crystal, space group, case, functional, remark, result
zinc-blende GaP, F-43m, "Mo replacing Ga, charge +1, 2 unpaired electrons, no free-carrier scattering", HSE06 (partly with r²SCAN force constants) + T-matrix and Boltzmann transport, "the same calculation in r2SCAN missed its lab check on dopants that give free carriers; the defect's scattering is probably a little low; leaves out scattering by the defect's spin or reorientation; from a small supercell, whose images affect the defect strongly", lattice contribution to the thermal conductivity at 300 K with 1 × 10¹⁷ defects per cm³ 114 W m⁻¹ K⁻¹; lattice thermal conductivity at 300 K for a defect concentration of 1 × 10¹⁸ cm⁻³ 113 W m⁻¹ K⁻¹; 300 K lattice thermal conductivity at a defect density of 1E19 cm-3 103 W m⁻¹ K⁻¹; κ_latt(300 K) at a defect concentration of 1×10²⁰ cm⁻³ 65.2 W m⁻¹ K⁻¹; 300 K lattice thermal conductivity at a defect density of 1E21 cm-3 26.8 W m⁻¹ K⁻¹
clean Cu(100) single-crystal surface, -, "ordered monolayer of the phosphonic acid C4H11O3P (R-PO(OH)2 → RPO3H* + ½ H2, R = butyl), 5.26 molecules per nm², 2 per cell", r²SCAN+rVV10 on rev-vdW-DF2 geometries, "this kind of calculation missed its lab check; such changes were mostly too negative; a proton has passed between the heads, so the equation gives their average form", change in work function after coating (Δφ) -0.90 eV